Within r²SCAN+rVV10, the (312) surface of SrLa2Te4 (I-42d) is found to have a γ$_{surf}$ of 0.7 J m-2. Within DFT-r2SCAN, Hf$_{3}$SnO$_{8}$ (No. 1) (temperature: 300) is found to have a r2SCAN-BTE phonon thermal conductivity at 300 K, maximised over all directions of 7.42 W m⁻¹ K⁻¹, a directionally averaged lattice thermal conductivity κ$_{l}$ at 300 K for a monoisotopic composition (Peierls–Boltzmann equation, r2SCAN) of 6.84 W m⁻¹ K⁻¹, a 4ph scattering rate Γ$_{4ph}$ normalised by the total rate for heat-carrying modes at 300 K (BTE with r2SCAN force constants) of 4.5 %, a phonon mean free path at which the normalized cumulative κ$_{L}$ reaches 0.5 (BTE with r2SCAN, T = 300 K) of 42.7 nm, a r2SCAN phonon thermal conductivity in the a direction at 300 K from Boltzmann transport theory of 7.18 W m⁻¹ K⁻¹ and a κ$_{L}$ along b at 300 K (r2SCAN, phonon BTE) of 7.41 W m⁻¹ K⁻¹. SrPd (No. 63) was studied in DFT-r2SCAN, where its modulus of rigidity (G) equals 20 GPa and its Young's modulus (Y) equals 53 GPa. Within DFT-r2SCAN, Ho$_{2}$SbO$_{2}$ (No. 139) (remark: 4f moments left out) is found to have a net magnetic moment μ of 0.0 μB/atom. Within DFT-HSE06, Sc$_{2}$Ti$_{2}$O$_{7}$ (No. 12) (temperature: 300) is found to have a lattice part of the thermal conductivity parallel to c at 300 K (Boltzmann transport theory, HSE06 hybrid DFT) of 7.73 W m⁻¹ K⁻¹. Ti$_{4}$SiN$_{3}$ (No. 194) was studied in DFT-r2SCAN, where its bulk elastic modulus equals 232 GPa. Within DFT-r2SCAN, Cr$_{3}$MnAl$_{2}$ (No. 123) is found to have a net magnetic moment μ of 1.0 μB/atom. Within DFT-r2SCAN, the (0001) surface of HfTa3C2 (P-3m1) is found to have a γ$_{surf}$ of 3.0 J m-2. HfCuGe$_{2}$ (No. 129) was studied in DFT-r2SCAN, where its E$_{form}$ equals -0.4 eV/atom. InGeSe$_{3}$ (No. 148) (temperature: 300) was studied in Boltzmann equation in r²SCAN+rVV10, where its lattice thermal conductivity (κ$_{xx}$ + κ$_{yy}$ + κ$_{zz}$)/3 at 300 K (r2SCAN, BTE) equals 3.50 W m⁻¹ K⁻¹, its r2SCAN BTE phonon thermal conductivity κ$_{ph}$ in the direction of poorest heat conduction at 300 K equals 1.20 W m⁻¹ K⁻¹, its r2SCAN Boltzmann-transport lattice thermal conductivity anisotropy (highest/lowest direction) at 300 K equals 3.88, its average phonon broadening relative to mode frequency at 300 K from the BTE with the r2SCAN functional equals 1.85 % and its r2SCAN BTE coherent share of κ$_{lat}$ at 300 K equals 3.33 %. Within DFT-r2SCAN, CaBeO$_{2}$ (No. 152) is found to have a net magnetic moment μ of 0.0 μB/atom. Within Meep, on r²SCAN, Fe6CoGe (R-3m) is found to have an image contrast of the mask's dense lines of 96.5 % and a mask ΔBF between two pitches of 7.0 nm. Within DFT-r2SCAN, CaCu$_{7}$O$_{12}$ (No. 204) is found to have a maximum local magnetic moment of 0.56 Bohr magnetons, a J$_{s}$ of 0.00 T, a magnitude of the spin polarization at the Fermi level of 0.00 % and an E(lowest non-FM order) − E(FM) of -30 meV per magnetic atom. Within DFT-r2SCAN, NdIr$_{3}$B$_{2}$ (No. 191) is found to have a TDDFT absorption depth at 30.4 nm of 15.1 nm, a TDDFT absorption depth at 58.4 nm of 5.6 nm, a R(30.4 nm) from TDDFT of 2.14 % and a R(58.4 nm) from TDDFT of 19.4 %. Within r²SCAN+rVV10, chalcopyrite zinc silicon arsenide is found to have a volume per atom of 21 Å3/atom. δ′-SrSiO3 (P21/c) was studied in DFT-r2SCAN, where its E$_{form}$ equals -3.2 eV/atom. As measured, SrSiO3 (C2/c) has a formation enthalpy of -1633.9 kJ/mol (298 K). Within DFT-r2SCAN, the (01-18) surface of Y4NiS3 (R-3m) is found to have a work function φ of 2.8 eV. Li$_{2}$Nb$_{5}$C$_{3}$ (No. 166) was studied in r²SCAN+rVV10, where its bulk elastic modulus equals 95 GPa. NaCaSiO$_{3}$(OH) (No. 4) was studied in DFT-HSE06, where its aa component of the lattice thermal conductivity tensor at 300 K (phonon Boltzmann equation, DFT-HSE06) equals 2.53 W m⁻¹ K⁻¹, its lattice thermal conductivity κ$_{b}$ at 300 K from HSE06 BTE calculations equals 3.81 W m⁻¹ K⁻¹, its lattice part of the thermal conductivity parallel to c at 300 K (Boltzmann transport theory, HSE06 hybrid DFT) equals 2.85 W m⁻¹ K⁻¹, its κ-weighted median phonon MFP (HSE06, BTE, 300 K) equals 19.5 nm, its direction-averaged LTC in the isotopically pure limit at 300 K (phonon BTE at the HSE06 level) equals 3.07 W m⁻¹ K⁻¹ and its proportion of heat-carrying phonon scattering due to 4-phonon interactions at 300 K (Peierls-Boltzmann equation, HSE06 hybrid functional) equals 19.6 %. The (010) face of LiSmMo$_{2}$O$_{8}$ (lithium samarium molybdate) (No. 13) was studied in DFT-r2SCAN, where its γ$_{surf}$ equals 0.3 J m-2. Within r²SCAN+rVV10, InSiS$_{3}$ (No. 162) is found to have a theoretical density of 3.63 g/cm³, a decomposition energy (negative if stable) of -1 meV/atom and an atomization energy per atom of 4.07 eV/atom. Within ensemble Monte Carlo (on r²SCAN's valleys corrected by HSE06), PbZrO$_{4}$ (No. 88) (remark: with imaginary phonons left out) is found to have a drop in electron drift velocity from its peak to its value at twice the peak field of 23 %, a maximum electron drift velocity of 1.492 10⁷ cm/s, a field strength at which the electron drift velocity rises to 90% of its maximum of 370 kV/cm, a μ$_{e}$ along the field (Monte Carlo) of 70 cm²/Vs, an electric field at peak electron drift velocity of 550 kV/cm and a mean electron energy ⟨E⟩ (F = 100 kV/cm) of 0.050 eV. Within DFT-r2SCAN, YMnGaO$_{5}$ (No. 55) (remark: without scattering by spins) is found to have a r2SCAN phonon thermal conductivity in the a direction at 300 K from Boltzmann transport theory of 8.50 W m⁻¹ K⁻¹, a κ$_{L}$ along b at 300 K (r2SCAN, phonon BTE) of 11.02 W m⁻¹ K⁻¹, a c-axis lattice thermal conductivity at 300 K from the Boltzmann transport equation with r2SCAN of 13.53 W m⁻¹ K⁻¹, a directionally averaged lattice thermal conductivity κ$_{l}$ at 300 K for a monoisotopic composition (Peierls–Boltzmann equation, r2SCAN) of 11.08 W m⁻¹ K⁻¹ and a r2SCAN-BTE phonon thermal conductivity at 300 K, maximised over all directions of 13.53 W m⁻¹ K⁻¹. Mg$_{2}$ZnS$_{3}$ (No. 36) (temperature: 300, grain: 20, mass of: Zn, mass: 24.3) was studied in Boltzmann equation in the hybrid HSE06, with Zn's mass set to 24.3, where its orientationally averaged lattice thermal conductivity κ$_{lat}$ with boundary scattering in 20 nm grains and a modified mass for one element (HSE06-BTE, T = 300 K) equals 7.18 W m⁻¹ K⁻¹. Within a photodiode's simulation (drift-diffusion, with HSE06's gap and AMSET on r²SCAN's bands), ordered Mg$_{0.2}$Zn$_{0.8}$Te (No. 156) is found to have a photodiode 3 dB bandwidth of 22.98 GHz, a bandwidth-efficiency product of 22.98 GHz, a saturation current density J$_{sat}$ of 1828.7 A/cm² and a quantum efficiency under 213 nm illumination of 100 %. Within r²SCAN+rVV10, Ba$_{2}$P$_{2}$Se$_{6}$ (barium hexaselenohypodiphosphate) (No. 14) is found to have a net magnetic moment μ of 0.0 μB/atom. Within r²SCAN+U, Zn$_{2}$Fe$_{3}$GaO$_{8}$ (No. 166) is found to have a bulk elastic modulus of 187 GPa. Ca$_{4}$ReN$_{4}$ (No. 2) was studied in DFT-r2SCAN, where its volume per atom equals 15 Å3/atom. Ta3Te2 (I4/mmm) was studied in DFT-r2SCAN, where its modulus of rigidity (G) equals 26 GPa and its Young's modulus (Y) equals 66 GPa. CrBr3 (P63/mcm) was studied in r²SCAN+U+rVV10, where its E$_{form}$ equals -1.0 eV/atom. Experimentally, CrBr3 (R-3) has a formation enthalpy of -433 kJ/mol (298 K). ZnIn$_{2}$SnSb$_{4}$ (No. 121) was studied in DFT-HSE06, where its min[E$_{CB2}$(k) − E$_{CB1}$(k)] for k near the CBM (HSE06, up to 5 eV) equals 1.17 eV. Within r²SCAN+rVV10, AgGaSeS (No. 9) is found to have a r2SCAN-BTE phonon thermal conductivity at 300 K, maximised over all directions of 0.69 W m⁻¹ K⁻¹.